GGA-PBEsol predicts that Zr3CN [R3c] (+3.6% biaxial strain in the (0001) plane) has an electronic density of states near the Fermi level (within about 0.2 eV) of 0.815 states/eV per atom.
GGA-PBE predicts that CNNbW [Pmm2] has an electronic density of states near the Fermi level (within about 0.2 eV) of 0.118 states/eV per atom.
WC predicts that a free-standing 2D crystal of GePbSnTe4 (remark: doubtful: the average over energy may be far from the value at the Fermi level itself, and can even change the other way) has an electronic density of states near the Fermi level (within about 0.2 eV) of 0.516 states/eV per atom.
LDA gives PtSe4Ti [P2/m] (on the lattice of TiPtS4) (remark: doubtful) an electronic density of states near the Fermi level (within about 0.2 eV) of 0.279 states/eV per atom.